ordered Si0.5Ge2.5N4 (space group Pm, No. 6), +0.75% strain applied along the [001] axis / PET-OMat-S (machine-learned potential) / average volume per atom: 12.4 A^3/atom